HgBi2 (space group P-3m1)
functional: r2SCAN+rVV10
energy of the cheapest swap of two unlike atoms: 0.44 eV

Tl<sub>2</sub>MnTh<sub>6</sub> (space group P-62m)
functional: DFT (r2SCAN)
energy of the cheapest swap of two unlike atoms: 0.75 eV